DFT (PBEsol) gives a (110)-oriented NaCl-type NpTe surface (10.8 Å thick film) an average nearest-neighbour interatomic distance of 3.016 Å, a film thickness (nucleus to nucleus) of 9.006 Å and a minimum interatomic distance of 2.961 Å.
r2SCAN meta-GGA predicts that a (100)-oriented CePtSi surface (I41md, tetragonal) (4.1 Å thick film) has an average nearest-neighbour interatomic distance of 2.551 Å, a film thickness (nucleus to nucleus) of 2.997 Å and a minimum interatomic distance of 2.363 Å.